First-principles data

HSE06-D3//r2SCAN+rVV10 predicts that HF adsorbed on hydroxylated α-quartz SiO2(0001) with 9.7 geminal OH groups per nm² (molecular adsorption, coverage 0.70 nm⁻²) (remark: the same calculation in r2SCAN+rVV10 missed its lab check) has an adsorption energy (negative if bound) of -0.55 eV.

RPA@PBEsol//r2SCAN+rVV10 predicts that SiMe3(OMe) adsorbed on Si(100)-(2×1), with one Cl on each dimer atom (molecular adsorption, coverage 0.85 nm⁻²) (remark: not checked against measurements) has an adsorption energy (negative if bound) of -0.28 eV.

rev-vdW-DF2 predicts that CH3Cl on the (110) surface of molybdenum (remark: this method missed its lab check) has an adsorption energy (negative if bound) of -0.71 eV and a formation energy (against CH4(g), HCl(g) and H2(g)) of 0.14 eV.

vdW-DF2 predicts that Ru(0001) with adsorbed HCHO and no other surface species or termination layer (molecular adsorption, coverage 0.99 nm⁻²) (remark: the same calculation in r2SCAN+rVV10 missed its lab check) has an adsorption energy (negative if bound) of -0.81 eV.

ωB97M-V//r2SCAN+rVV10 predicts that B2H6 adsorbed on amorphous HfO2 with 6.7 OH per nm² (coverage 0.84 per nm², intact) (remark: not checked against measurements; one small patch, and a learned potential made the glass) has an adsorption energy (negative if bound) of -0.63 eV.

rev-vdW-DF2//r2SCAN+rVV10 predicts that Nb(OEt)5 adsorbed on hydroxylated α-Al2O3(0001), with 15.3 bridging OH per nm² (coverage 0.73 per nm², intact) (remark: not checked against measurements; counts from the monomer, though the vapour can be largely dimers) has an adsorption energy (negative if bound) of -1.74 eV.

HSE06-D3//r2SCAN+rVV10 gives Mo(NMe2)4 adsorbed on β-Si3N4(0001) with 6.0 NH2 and 6.0 NH per nm² (molecular adsorption, coverage 0.67 nm⁻²) (remark: not checked against measurements) an adsorption energy (negative if bound) of -0.71 eV.